formula  system  method  remark  polarisation along the film normal at mid-thickness as a proportion of its bulk value [%]
a shorted capacitor of polar (Pca21) ZrO2 (001) between Mo(110) electrodes  8 cation planes thick, bcc Mo strained to fit the film, abrupt single-domain model, polarization counted from cubic fluorite, with 1/2 O removed and 1/2 F added for each outermost cation at its top interface, polarized away from the top interface  r²SCAN+rVV10  not checked against measurements  99
Pt(001)/P4mm-PbZr0.5Ti0.5O3(001)/Pt(001) junction in short circuit  16 cation planes thick, ending in (Zr,Ti)O2 below and PbO above, ordered alloy, fcc Pt strained to fit the film, abrupt single-domain model, polarized away from the top interface  r²SCAN+rVV10  not checked against measurements  91
a shorted capacitor of wurtzite Ga0.67Sc0.33N (0001) between N-ended ZrN(111) electrodes  8 cation planes thick, ordered alloy with zigzag chains of the rarer cation, rock-salt ZrN strained to fit the film, abrupt single-domain model  r²SCAN+rVV10  not checked against measurements; an electrode reconstructed  95
short-circuited HfN(111)/HfO2(001)/HfN(111) capacitor with a polar Pca2_1 film and Hf-terminated electrodes  monodomain film of 8 cation layers, rocksalt HfN electrodes strained to the film lattice, sharp interfaces, P relative to cubic fluorite  r²SCAN+rVV10  not checked against measurements; the electrode is strained by up to 5.8%  110
a shorted capacitor of polar (Pca21) ZrO2 (111) between Ru(0001) electrodes  6 cation planes thick, hcp Ru strained to fit the film, abrupt single-domain model, polarization counted from cubic fluorite, with 1/2 N added for each outermost cation at its top interface, polarized away from the top interface  r²SCAN+rVV10  not checked against measurements  99